orthorhombic HMnNiO3 in Cmc21, aluminum replacing manganese, 1 out of 4 by PBEsol -> net spin moment of the cell 4 μB, largest spin moment on one atom 3.200 μB
hexagonal Fe6AlGaB in P-6 by MS-B86bl (remark: doubtful: it includes the strain energy of another functional's geometry) -> energy of mixing from Fe6Al2B and Fe6Ga2B in the P-62m structure 0.979 meV/atom